DFT results

rVV10 predicts that C26H28N4O2 (space group P21/c) (at 1 GPa) (remark: without LO-TO splitting) has a maximum zone-center phonon frequency (no LO-TO splitting) of 3144 cm-1.

GGA-PBEsol predicts that MgAgAs-type TiPtGe (shear strain of +3.6% between the [001] and [110] directions) (remark: doubtful) has an effective mass of electrons of 0.55 m_0.

r2SCAN+rVV10 gives Hf1 Mo1 Se3 Te1 (space group #6) a ΔEf of -0.9 eV/atom.

PBEsol+DMFT predicts that Cu3 Ru2 Y1 (space group #191) has a max. long-lived d moment (PM state) of 0.201 μB, a maximum short-time (τ = 0) d-shell moment of 1.517 μB and a quasiparticle mass enhancement of 1.193.

HSE06 predicts that Ba5 S6 Sn1 (space group #12) has a calculated bandgap energy of 2.6 eV.

MACE-MPA-0 (machine-learned potential) predicts that Al1 C2 Sn1 Ti6 (space group #225) has a ΔEf of -0.6 eV/atom.

LDA gives Tl8Al (space group I4/mmm) a ΔEf of 0.1 eV/atom.

GGA-PBEsol predicts that As3 Mn1 Pd4 Y2 (space group #115) has an electronic density of states near the Fermi level (within about 0.2 eV) of 0.509 states/eV per atom, a spin polarization near EF of 17.37 % and a largest local magnetic moment (spin contribution) of 3.883 μB.

HSE06 gives Mo2 Ta3 W3 (space group #71) (uniaxial [001] strain of +1.2%) a calculated bandgap energy of 0.0 eV.

M11 gives SiO2 (silica) (space group #14) (remark: doubtful: the k-mesh, or the interpolation on it, may be too coarse) a calculated bandgap energy of 15.3 eV. When SiO2 (phase not stated) is measured, the band gap is 8.6 eV (bulk).

LDA gives Nb3PbO6 (space group P6322) an electronic density of states near the Fermi level (within about 0.4 eV) of 0.409 states/eV per atom.

r²SCAN gives Al3 Ni1 Ru2 (space group #123) (uniaxial [001] strain of -1.6%) a calculated bandgap energy of 0.0 eV.

r²SCAN gives Mo1 W5 (space group #12) (+3.6% (100) biaxial strain, out-of-plane dimension fixed) an average nearest-neighbor distance of 2.811 angstrom, a min. Mo–1NN distance of 2.811 angstrom and a maximum distance from Mo to its first-shell neighbors of 2.813 angstrom.

GGA-PBEsol gives Al4 As3 Ga2 Sb3 (space group #8) a ΔEf of -0.2 eV/atom.

HSE06 predicts that Co1 Ge1 Ti1 (space group #186) has an electronic density of states near the Fermi level (within about 0.2 eV) of 0.604 states/eV per atom, a Voigt–Reuss–Hill shear modulus of 71.64 GPa, a polycrystalline Young's modulus (Hill) of 189.2 GPa, an isotropic Poisson ratio (VRH) of 0.321, a polycrystalline longitudinal sound velocity of 6.102 km/s and a transverse acoustic velocity vT in polycrystalline form of 3.135 km/s.

r2SCAN+D3(BJ) predicts that La3TiO4Cl5 (space group Pnma) (-1% biaxial strain in the (100) plane) has an effective mass of electrons of 2.29 m_0.